Compound & Case & Functional & Remark & Relative stability of substitutional H (energy above the lowest-energy H state there) [eV] & Energy of H in the interstitial position above its ground-state configuration there [eV] \\
\hline
migration of hydrogen in the plane of the coincidence interface between Al(111) and the Ti-terminated (111) face of TiN & periodic interface cell with 13:12 surface cells, 16.1° between the lattices, TiN strain -1.7% × -1.7% & RPBE & the same calculation in r2SCAN missed its lab check; an idealized interface & 0.52 & 0.00 \\
H diffusion along the Σ19 (116)[1-10] symmetric tilt grain boundary in bcc Mo & - & RPBE & the same calculation in r2SCAN missed its lab check & 0.92 & 0.00 \\
H diffusion along the coincidence interface of Rh(111) with TiN(001) & periodic interface cell with 16:11 surface cells, 4.3° between the lattices, TiN strain 2.4% × -0.8% & PBEsol & the same calculation in r2SCAN missed its lab check; an idealized interface & 0.79 & 0.00 \\
grain boundary diffusion of H in bcc W along the Σ5(210)[001] symmetric tilt boundary & - & RPBE & the same calculation in r2SCAN missed its lab check & 0.35 & 0.00 \\